Simulation summary

orthorhombic hafnium pentatelluride (Cmcm) was studied in r2SCAN + SOC (remark: The undoped crystal's own electrons and holes change the coefficient by 10 μV/K or more up to 10¹⁹ per cm³ at 300 K, up to 10²⁰ at 600 K and up to 10²⁰ at 900 K, and the second set's often at heavier doping and lower temperature too. Those values, of which some even have their sign reversed, hang on the gap, and on giving electrons and holes the same relaxation time. r2SCAN can close a real gap. HSE06 gives these bands a gap of 0.06 eV), where its ni at room temperature equals 5.6e+18 cm^-3, its ni at 600 K equals 3.1e+19 cm^-3 and its ni at 900 K equals 7.4e+19 cm^-3.
Within r2SCAN + SOC, SrGa2Te4 (I422) (remark: The undoped crystal's own electrons and holes change the coefficient by 10 μV/K or more up to 10¹⁸ per cm³ at 600 K and up to 10¹⁹ at 900 K, and the second set's often at heavier doping and lower temperature too. Those values, of which some even have their sign reversed, hang on the gap, and on giving electrons and holes the same relaxation time. r2SCAN usually makes a gap too narrow. HSE06 gives these bands a gap of 0.71 eV) is found to have a ni at room temperature of 3e+15 cm^-3, a ni at 600 K of 4.5e+17 cm^-3 and a ni at 900 K of 3.3e+18 cm^-3.
Y4C7 (P21/c) was studied in HSE06 + SOC, where its ni at room temperature equals 1.6e+16 cm^-3, its ni at 600 K equals 1.1e+18 cm^-3 and its ni at 900 K equals 6.2e+18 cm^-3.
Within HSE06 + SOC, orthorhombic Ca3F2Sn (Cmcm) is found to have a ni at 900 K of 5.1e+16 cm^-3.
RhSbS4 (C2/m) was studied in r2SCAN + SOC (remark: The undoped crystal's own electrons and holes change the coefficient by 10 μV/K or more up to 10¹⁸ per cm³ at 900 K, and the second set's often at heavier doping and lower temperature too. Those values hang on the gap, and on giving electrons and holes the same relaxation time. r2SCAN usually makes a gap too narrow. HSE06 gives these bands a gap of 1.69 eV), where its ni at 600 K equals 2.1e+15 cm^-3 and its ni at 900 K equals 2.6e+17 cm^-3.
Within r2SCAN + SOC, tetragonal Ag2CdGeO4 (I-4) (remark: The undoped crystal's own electrons and holes change the coefficient by 10 μV/K or more up to 10²⁰ per cm³ at 300 K, up to 10²⁰ at 600 K and up to 10²¹ at 900 K, and the second set's often at heavier doping and lower temperature too. Those values, of which some even have their sign reversed, hang on the overlap, and on giving electrons and holes the same relaxation time. r2SCAN can close a real gap. HSE06 gives these bands a gap of 0.83 eV) is found to have a ni at room temperature of 3.1e+19 cm^-3, a ni at 600 K of 5.4e+19 cm^-3 and a ni at 900 K of 8.8e+19 cm^-3.
orthorhombic AsTeY (Pnma) was studied in r2SCAN + SOC (remark: The undoped crystal's own electrons and holes change the coefficient by 10 μV/K or more up to 10²¹ per cm³ at 300 K, up to 10²¹ at 600 K and up to 10²¹ at 900 K, and the second set's often at heavier doping and lower temperature too. Those values, of which some even have their sign reversed, hang on the overlap, and on giving electrons and holes the same relaxation time. r2SCAN can close a real gap. HSE06 gives these bands no gap), where its ni at room temperature equals 3.7e+20 cm^-3, its ni at 600 K equals 4.3e+20 cm^-3 and its ni at 900 K equals 5.2e+20 cm^-3.
Within HSE06 + SOC, half-Heusler yttrium palladium bismuthide is found to have a ni at room temperature of 2e+18 cm^-3, a ni at 600 K of 1.5e+19 cm^-3 and a ni at 900 K of 3.9e+19 cm^-3.
Y2Ti2O5S2 (I4/mmm) was studied in HSE06 + SOC, where its ni at 900 K equals 1.2e+15 cm^-3.
YPtAs (P63/mmc) was studied in r2SCAN + SOC (remark: The undoped crystal's own electrons and holes change the coefficient by 10 μV/K or more up to 10²¹ per cm³ at 300 K, up to 10²¹ at 600 K and up to 10²¹ at 900 K, and the second set's often at heavier doping and lower temperature too. Those values, of which some even have their sign reversed, hang on the overlap, and on giving electrons and holes the same relaxation time. r2SCAN can close a real gap), where its ni at room temperature equals 1.6e+21 cm^-3, its ni at 600 K equals 1.6e+21 cm^-3 and its ni at 900 K equals 1.7e+21 cm^-3.
monoclinic Cu3OPSe3 (Cm) was studied in r2SCAN + SOC (remark: The undoped crystal's own electrons and holes change the coefficient by 10 μV/K or more up to 10¹⁸ per cm³ at 600 K and up to 10¹⁹ at 900 K, and the second set's often at heavier doping and lower temperature too. Those values, of which some even have their sign reversed, hang on the gap, and on giving electrons and holes the same relaxation time. r2SCAN usually makes a gap too narrow. HSE06 gives these bands a gap of 1.28 eV), where its ni at room temperature equals 5.2e+14 cm^-3, its ni at 600 K equals 2.1e+17 cm^-3 and its ni at 900 K equals 2.5e+18 cm^-3.
Within r2SCAN + SOC, orthorhombic AsMgPSr2 (Cmc2_1) is found to have a ni at 900 K of 6.6e+15 cm^-3.
Within r2SCAN + SOC, orthorhombic dicopper sulfate (Fddd) is found to have a ni at 900 K of 2.1e+16 cm^-3.
Sr4ZrN4 (P-1) was studied in HSE06 + SOC, where its ni at 900 K equals 2e+15 cm^-3.
Within HSE06 + SOC, orthorhombic AlGaInSb3 (Imm2) is found to have a ni at 600 K of 5.4e+15 cm^-3 and a ni at 900 K of 1.7e+17 cm^-3.
Within r2SCAN + SOC, cubic uranium dinitride (Fm-3m) (remark: The undoped crystal's own electrons and holes change the coefficient by 10 μV/K or more up to 10¹⁸ per cm³ at 600 K and up to 10²⁰ at 900 K, and the second set's often at heavier doping and lower temperature too. Those values hang on the gap, and on giving electrons and holes the same relaxation time. r2SCAN usually makes a gap too narrow. HSE06 gives these bands a gap of 1.35 eV) is found to have a ni at 600 K of 7.1e+17 cm^-3 and a ni at 900 K of 1.7e+19 cm^-3.
Within r2SCAN + SOC, beta-indium sulphide is found to have a ni at 900 K of 1.4e+16 cm^-3.
Within HSE06 + SOC, orthorhombic As2CaSrZn (Cmc2_1) is found to have a ni at 600 K of 1.6e+14 cm^-3 and a ni at 900 K of 1.9e+16 cm^-3.
Within r2SCAN + SOC, rhombohedral N2NaTa (R-3m) is found to have a ni at 900 K of 1e+16 cm^-3.
Within r2SCAN + SOC, LaYS2F2 (P4mm) is found to have a ni at 900 K of 2.3e+15 cm^-3.
orthorhombic PtSeSn (Pca2_1) was studied in HSE06 + SOC, where its ni at 600 K equals 7.2e+16 cm^-3 and its ni at 900 K equals 1.6e+18 cm^-3.
hexagonal molybdenum dinitride (P-6m2) was studied in r2SCAN + SOC (remark: The undoped crystal's own electrons and holes change the coefficient by 10 μV/K or more up to 10¹⁸ per cm³ at 900 K, and the second set's often at heavier doping and lower temperature too. Those values hang on the gap, and on giving electrons and holes the same relaxation time. r2SCAN usually makes a gap too narrow. HSE06 gives these bands a gap of 1.17 eV), where its ni at 600 K equals 4e+15 cm^-3 and its ni at 900 K equals 2.3e+17 cm^-3.
Within HSE06 + SOC, rhombohedral Bi2S3Sb2 (R-3m) is found to have a ni at room temperature of 1.9e+17 cm^-3, a ni at 600 K of 6.1e+18 cm^-3 and a ni at 900 K of 3.1e+19 cm^-3.
Within r2SCAN + SOC, Cu2ZnGeTe2S2 (C2) (remark: The undoped crystal's own electrons and holes change the coefficient by 10 μV/K or more up to 10¹⁹ per cm³ at 600 K and up to 10²⁰ at 900 K, and the second set's often at heavier doping and lower temperature too. Those values, of which some even have their sign reversed, hang on the gap, and on giving electrons and holes the same relaxation time. r2SCAN usually makes a gap too narrow. HSE06 gives these bands a gap of 0.93 eV) is found to have a ni at room temperature of 1.4e+16 cm^-3, a ni at 600 K of 1.5e+18 cm^-3 and a ni at 900 K of 1.1e+19 cm^-3.